compound, space group, case, functional, ionization energy [eV]
epsilon-InSe, -, "two-dimensional structure, 2 layers thick", HSE06@PBE, 6.00
MgCdAsCl, P3m1, "(11-20) surface, 4.4 Å film", r2SCAN, 5.60